LaTh2 [I4/mmm] | anisotropic Eliashberg theory in PBEsol | Tc obtained by solving the anisotropic Eliashberg equations 7.4 K
Ca₃Zn [Cmcm] | anisotropic Eliashberg theory in PBEsol | Tc obtained by solving the anisotropic Eliashberg equations 0.0 K